Compound; System; Method; Remark; ⁸⁹Y Fermi contact coupling a_iso [MHz]; Y-89 axial HFCC b (A∥ = a_iso + 2b) [MHz]
cubic yttrium oxide; N_O–Ca_Y complex, charge +2, spin 1, on the Y site with 6 O at a mean 2.28 Å, about C1 symmetry, nucleus: Y with 6 O at 2.13 to 2.62 Å, 3.37 Å from the atom with the most spin; PBEsol on HSE06 geometries; the isotropic part lacks core polarization; -3.13; -0.67